[r2SCAN-L] Ag4AlCa (F-43m): E_form = -0.09 eV/atom
[r²SCAN] Cd3Mg2STe4 (R3m): computed E_g = 0.92 eV